Crystal & Symmetry & Case & Functional & Remark & Result & measured \\
\hline
rhombohedral CN3Zr6 & R3 & biaxial ε∥ = -4.5%, (0001) plane & DFT (r2SCAN) & - & N(E) within ~0.2 eV of EF 0.609 states/eV per atom; ΔE vs. the undeformed cell 81.90 meV per atom; half-trace of the in-plane stress tensor (compression negative) -20.37 GPa & - \\
orthorhombic IrPtTaW & Pmm2 & - & DFT-PBEsol & - & N(E) within ~0.2 eV of EF 0.655 states/eV per atom; average Fermi velocity 4.279 10⁵ m/s & - \\
trigonal Ge4PbSi3 & P3m1 & - & DFT-PBE & - & N(E) within ~0.2 eV of EF 0.102 states/eV per atom & - \\
CdHgH2F2 & Cmmm & - & rev-vdW-DF2 & - & N(E) within ~0.2 eV of EF 0.165 states/eV per atom & - \\
trigonal As2EuKPt2 & P-3m1 & - & DFT-PBE & doubtful & N(E) within ~0.2 eV of EF 0.904 states/eV per atom; spin polarization around the Fermi energy 3.41 % & - \\
orthorhombic CoCu3 & Pmmm & - & RPBE & - & N(E) within ~0.2 eV of EF 0.826 states/eV per atom; average Fermi velocity 3.097 10⁵ m/s; spin polarization around the Fermi energy -62.55 %; largest local magnetic moment (spin contribution) 1.487 μB & - \\
cubic FePt3 & Pm-3m & with the lattice vectors of Ni3Fe & RPBE & - & N(E) within ~0.2 eV of EF 1.028 states/eV per atom; average Fermi velocity 3.916 10⁵ m/s; spin polarization around the Fermi energy -42.90 %; largest local magnetic moment (spin contribution) 2.764 μB & unstrained FePt3 (Cu3Au type, Pm-3m): ordered moment 3.3 μB (for Fe, 0 K, saturation moment) \\
trigonal Fe5Mn & P-3m1 & biaxial ε∥ = -1.5%, (0001) plane & DFT-PBEsol & - & N(E) within ~0.2 eV of EF 1.076 states/eV per atom; spin polarization around the Fermi energy 45.37 %; largest local magnetic moment (spin contribution) 2.074 μB; half-trace of the in-plane stress tensor (compression negative) -7.652 GPa & - \\
monoclinic Al5Hg & P2/m & - & PBE+D3(BJ) & doubtful: the k-mesh, or the interpolation on it, may be too coarse & N(E) within ~0.2 eV of EF 0.385 states/eV per atom & - \\
A15 GaV3 & - & FM state & WC & - & N(E) within ~0.2 eV of EF 1.721 states/eV per atom; spin polarization around the Fermi energy -9.23 %; largest local magnetic moment (spin contribution) 0.330 μB & - \\
monoclinic HfRu4Si4Sr & C2/m & biaxial ε∥ = +1.6%, (010) plane & DFT-PBEsol & - & N(E) within ~0.2 eV of EF 0.509 states/eV per atom; ΔE vs. the undeformed cell 6.283 meV per atom; half-trace of the in-plane stress tensor (compression negative) 3.800 GPa & - \\
WMo3C4 & Pmm2 & +2.4% biaxial strain in the (001) plane, other dimensions held & DFT-PBE & - & N(E) within ~0.2 eV of EF 0.210 states/eV per atom; ΔE vs. the undeformed cell 31.95 meV per atom; half-trace of the in-plane stress tensor (compression negative) 19.41 GPa & - \\
cubic NiPt & Pm-3m & external pressure of 1.5 GPa & DFT-PBEsol & - & N(E) within ~0.2 eV of EF 1.646 states/eV per atom; average Fermi velocity 3.220 10⁵ m/s & - \\
trigonal Cd2CoMgO4 & P3m1 & - & PBEsol+U & not the ground state; doubtful & N(E) within ~0.2 eV of EF 0.017 states/eV per atom & - \\
CIY & - & 2D sheet & rSCAN & - & N(E) within ~0.2 eV of EF 0.314 states/eV per atom & - \\
CuCo & P3m1 & - & DFT-PBE & - & N(E) within ~0.2 eV of EF 0.572 states/eV per atom; average Fermi velocity 4.517 10⁵ m/s; spin polarization around the Fermi energy -43.60 %; largest local magnetic moment (spin contribution) 1.647 μB; direction-averaged Drude plasma frequency 6.344 eV; Drude ħω_p (ab-plane component) 6.718 eV & - \\
rhombohedral As2GeZn & R3m & - & DFT (r2SCAN) & - & N(E) within ~0.2 eV of EF 0.127 states/eV per atom; ΔE (vs. I-42d phase) 71.53 meV per atom & - \\
hcp La & P6_3/mmc & +2.4% strain applied along the [11-20] axis & BLYP & - & N(E) within ~0.2 eV of EF 2.292 states/eV per atom; average Fermi velocity 2.910 10⁵ m/s; axial stress under uniaxial loading (tensile positive) 0.768 GPa & - \\
tetragonal Al7BaGeSr & P4mm & - & DFT-PBEsol & - & N(E) within ~0.2 eV of EF 0.354 states/eV per atom & - \\
CaTl2Si2 & P4mm & - & DFT (LDA) & doubtful: the k-mesh, or the interpolation on it, may be too coarse & N(E) within ~0.2 eV of EF 0.238 states/eV per atom & - \\
trigonal Co2NiRu3 & P-3m1 & with the lattice vectors of Fe3Co2Ni & DFT (LDA) & - & N(E) within ~0.2 eV of EF 1.479 states/eV per atom; largest local magnetic moment (spin contribution) 0.000 μB & - \\
B2 YZn & Pm-3m & - & WC & - & N(E) within ~0.2 eV of EF 1.162 states/eV per atom; average Fermi velocity 2.858 10⁵ m/s & - \\
trigonal CdNi2O6Si & P-3m1 & - & DFT-PBE & - & N(E) within ~0.2 eV of EF 0.453 states/eV per atom & - \\
Se & C2/m & - & PBE+D4+SOC & doubtful & N(E) within ~0.2 eV of EF 0.180 states/eV per atom & - \\